Simulation summary

Calculations on the etch step (*Ge)(*GeH)2GeCl + Cl(g) → (*GeH)2GeCl2 + *Ge• (Cl• breaking the Ge-Ge back bond) on mono-H-terminated Ge(110), one H per top-layer Ge (cell area 1.36 nm²) with RPBE//r2SCAN+rVV10 (remark: not checked against measurements; without the halogen atom's spin-orbit coupling) yield a product energy with respect to the separated reactants of -1.44 eV. Calculations on the reaction Mo((CH3)3CN)2(N(CH3)2)2* → Mo((CH3)3CN)2(CH3NCH2)(N(CH3)2)* + H* on Si-terminated Mo3Si(110) with RPBE//rev-vdW-DF2 (remark: this method puts whole depositions too far uphill) yield an energy of reaction with all species adsorbed separately of 0.16 eV. With optB88-vdW//rev-vdW-DF2, we obtain for the reaction HfCp2Cl* → HfCp2* + Cl* on Hf/N-terminated HfN(100) (remark: this method puts whole depositions too far uphill) an energy of reaction with all species adsorbed separately of 0.10 eV. With rev-vdW-DF2, we obtain for CHCHC* → CHC* + CH* on Ir(100) (remark: not checked against measurements) an energy of reaction with all species adsorbed separately of -0.79 eV. Calculations on the elementary step HCOOH* → HCOO* + H* on F-covered Ru(0001) with 11.8 preadsorbed F atoms per nm² (A = 1.02 nm²) with r2SCAN+rVV10//rev-vdW-DF2 (remark: not checked against measurements) yield an energy of reaction with all species adsorbed separately of 0.94 eV. Calculations on the loss of one H atom from adsorbed CH2C(O)CHC(CH2)O to the Al/Ru-terminated RuAl(110) surface, leaving CH2C(O)CHC(CH)O* and H* with RPBE//rev-vdW-DF2 (remark: not checked against measurements) yield an energy of reaction with all species adsorbed separately of -0.26 eV. Calculations on the reaction cyclo[C(O)CCHCHCHCCHCH]* → CHCHCCHCHCHCCO* on Rh(100) with RPBE//rev-vdW-DF2 (remark: not checked against measurements) yield an energy of reaction with all species adsorbed separately of -1.28 eV. With r2SCAN+rVV10//rev-vdW-DF2, we obtain for the reaction CH3CH2CH2CH* → CH3CH2CH2C* + H* on Al-terminated Ni2Al3(10-11) (remark: not checked against measurements) an energy of reaction with all species adsorbed separately of -0.59 eV. Calculations on the surface reaction Mo(CH3)Cl4* + H* ⟶ MoCl4* + CH4* on the Mo(111) slab with rev-vdW-DF2 (remark: this method puts whole depositions too far uphill) yield an energy of reaction with all species adsorbed separately of 0.45 eV. With rev-vdW-DF2, we obtain for the reaction Cu(hfac)(vtms)* + H* → Cu(vtms)* + Hhfac* on Al/Cu-terminated η2-CuAl(001) (axes b < c < a) (Hhfac: hexafluoroacetylacetone (enol), hfac: hexafluoroacetylacetonate, vtms: vinyltrimethylsilane, SiC5H12) (remark: this method puts whole depositions too far uphill) an energy of reaction with all species adsorbed separately of -0.09 eV. Calculations on the step CH4* → CH3* + H* on CH3-precovered IrAl(110) (Al/Ir termination, 7.8 CH3 nm⁻²) (A = 1.02 nm²) with rev-vdW-DF2 (remark: not checked against measurements) yield an energy of reaction with all species adsorbed separately of 1.23 eV. With RPBE//r2SCAN+rVV10, we obtain for the reaction Ge2H5* + H* → GeH2* + GeH4(g) (elimination from an adsorbed fragment; the group's GeH3 leaves with the other site's H, and its Ge atom bonds to that site) at the two atoms of one dimer (Si-Ge2H5 and Si-H) on otherwise H-passivated Si(001)-(2 × 1) surface (simulation cell of area 2.36 nm²) (remark: not checked against measurements; other bonds change too) an energy of the separated products relative to the initial state of 1.24 eV, a ΔE_r to the adsorbed state, before desorption of 1.45 eV and a ΔE for desorption of the volatile product of -0.21 eV. Calculations on the bond scission of adsorbed CH3NC(CH3)NCH that gives CH3NC(CH3)N* and CH* on the Al-terminated (100) surface of NiAl with r2SCAN+rVV10//rev-vdW-DF2 (remark: not checked against measurements) yield an energy of reaction with all species adsorbed separately of -1.49 eV. Calculations on the reaction CH3C(CH)N* → CH2C(CH)N* + H* on Al/Cu-terminated θ-CuAl2(101) with optB88-vdW//rev-vdW-DF2 (remark: not checked against measurements; the surface itself rearranges) yield an energy of reaction with all species adsorbed separately of 0.37 eV. With rev-vdW-DF2//r2SCAN+rVV10, we obtain for the reaction O-BCl2* + H2O → O-BCl(OH)* + HCl (co-reactant's ligand exchange; following O-H* + BCl3 → O-BCl2* + HCl; the grafted B is bonded to two O of the surface) on monoclinic HfO2(-111) bearing 2.3 terminal OH and 2.3 bridging OH per nm² (hydroxylated) (simulation cell of area 1.31 nm²) (remark: not checked against measurements; other bonds change too; the reference surface relaxed to a lower form) an E_rxn (non-interacting reactants to non-interacting products) of 0.30 eV, a ΔE (separated reactants → adsorbed products, before desorption) of -0.19 eV and a ΔE for desorption of the volatile product of 0.49 eV. Calculations on the reaction O-Ni(C5H5)* + H2S → O-Ni(SH)* + CpH (co-reactant's ligand exchange; following O-H* + NiCp2 → O-Ni(C5H5)* + CpH; the grafted Ni is bonded to one O of the surface) on hydroxylated α-cristobalite SiO2(101) with 4.9 single silanols per nm² (surface supercell of 1.63 nm²) with HSE06-D3(BJ)//r2SCAN+rVV10 (remark: not checked against measurements) yield a reaction energy with both reactants and products at infinite separation of 0.44 eV, a reaction energy from separated reactants to separated products, best site found of 0.27 eV, a reaction energy ΔE, separated reactants → adsorbed products (before desorption) of -0.20 eV and an energy cost of desorbing the gaseous product from the surface of 0.65 eV. Calculations on SiH2I2* → SiHI2* + H* on Ni/Si-terminated NiSi(111) with 1.9 Me-amd per nm² (1.54 nm² cell, Me-amd: N,N'-dimethylacetamidinate) with rev-vdW-DF2 (remark: not checked against measurements; a pose with a barely broken bond is lower; an adsorbed state may be short-lived; it may split as it lands; the layer rearranges into a higher form than its reference, and a lower one may exist; the search may have missed a lower arrangement of the layer) yield an energy of reaction with all species adsorbed separately of -1.25 eV. With r2SCAN+rVV10//rev-vdW-DF2, we obtain for the reaction TiF4* + Si* → TiF3* + SiF* on Si/Ti-terminated C54-TiSi2(131) (axes a < b < c) (remark: this method puts whole depositions too far uphill) an energy of reaction with all species adsorbed separately of -0.05 eV. Calculations on the reaction cyclo[CH(SiI)CHCHCHCH]* → cyclo[CH(Si)CHCHCHCH]* + I* on Si-terminated HfSi(210) (axes b < c < a) with optB88-vdW//rev-vdW-DF2 (remark: not checked against measurements) yield an energy of reaction with all species adsorbed separately of 0.26 eV. With rev-vdW-DF2, we obtain for the CH2CH* fragmentation step giving CH2* + CH* on a Ti5Si3(0001) slab with an Si/Ti mixed termination (remark: not checked against measurements; the program warned about an electronic state) an energy of reaction with all species adsorbed separately of -0.42 eV. With PBE0-D3(BJ) on r2SCAN+rVV10 geometries, we obtain for the reaction Zn-O + CH3OH → Zn-OCH3 + H-O of one molecule with one Zn-O bond in amorphous InGaZnO4 network (at one 1.97 Å bond chosen for a low-energy saddle point, where the Zn under attack has 4 O neighbours and the leaving O has 2 Zn and 2 In, its other bonds lying at 84°, 113° and 166° to this one) (remark: the same calculation in r2SCAN+rVV10 missed its lab check on reaction energies; a learned potential made the glass; other bonds change too; the search is unsure in glasses with a metal) an energy of reaction from the separated gas molecule and glass, negative when energetically favored of 0.55 eV. With HSE06-D3(BJ)//r2SCAN+rVV10, we obtain for the reaction CH3* + H* → CH4(g) (recombinative desorption) at two bonded surface atoms (Ga-CH3 and Bi-H) on otherwise unpassivated GaAs(110) surface (surface supercell of 1.35 nm²) (remark: not checked against measurements) an E_rxn to fully separated products of -0.74 eV, an energy of reaction to the adsorbed products (desorption not included) of -0.96 eV and an energy cost of desorbing the gaseous product from the surface of 0.22 eV. With rev-vdW-DF2, we obtain for the dissociation SiH3CH3* → SiH2CH3* + H* on the mixed Ru/Si-terminated RuSi(110) surface (CsCl structure) precovered with 2.1 tmm per nm² (0.97 nm² cell, tmm: trimethylenemethane) (remark: not checked against measurements; it may split as it lands) an energy of reaction with all species adsorbed separately of -0.14 eV. Calculations on the reaction SiBrCl2* → SiCl2* + Br* on Mo/Si-terminated tetragonal MoSi2(110) with RPBE//rev-vdW-DF2 (remark: not checked against measurements) yield an energy of reaction with all species adsorbed separately of -0.25 eV. Calculations on the etch step (*N)2(*NH)SiF + HF(g) + HF(g) → (*N)2SiF2 + *NH2 + HF(g) (HF breaking the Si-N back bond (to *NH), with a second HF as the proton's relay) on amorphous Si3N4 slab bearing 4.3 NH2 and 4.3 NH per square nanometer of surface (central Si with r(Si–F) = 1.61 Å and r(Si–N) = 1.70, 1.78, 1.82 Å before reaction, scissile bond 1.70 Å, A_cell = 1.16 nm²) with r2SCAN+rVV10 (remark: not checked against measurements; its edge-sharing tetrahedra may be unusually reactive; one patch of a glass that a learned potential made; one site of one small amorphous model; the path runs on past a lower adduct; the surface is metastable, as it has a lower form) yield an E_rxn (non-interacting products minus non-interacting reactants) of 1.15 eV, an energy of the adsorbed products relative to the separated reactants of 0.41 eV and an energy required to desorb the volatile reaction product of 0.73 eV. Calculations on the reaction Co(iPr-amd)* → Co(CH3CH(CH3)NC(CH2)NCH(CH3)CH3)* + H* on Co/Si-terminated CoSi2(110) (iPr-amd: N,N'-diisopropylacetamidinate) with r2SCAN+rVV10//rev-vdW-DF2 (remark: this method puts whole depositions too far uphill) yield an energy of reaction with all species adsorbed separately of 0.34 eV. Calculations on the reaction Ta(NH3)Cp(CO)4* → TaCp(CO)4* + NH3* on N-terminated ε-TaN(10-11) with r2SCAN+rVV10//rev-vdW-DF2 (remark: this method puts whole depositions too far uphill) yield an energy of reaction with all species adsorbed separately of -1.18 eV. Calculations on the reaction Si-O + H2O → Si-OH + H-O of one molecule with one Si-O bond in amorphous TiSi2O6 network (a single typical 1.61 Å bond between the attacked Si (bound to 4 O) and the leaving O (bound to 2 Si, bond angle 155°)) with r2SCAN on r2SCAN+rVV10 geometries (remark: the same calculation in r2SCAN+rVV10 missed its lab check on reaction energies; a learned potential made the glass; other bonds change too; the search is unsure in glasses with a metal) yield an energy of reaction from the separated gas molecule and glass, negative when energetically favored of 0.01 eV.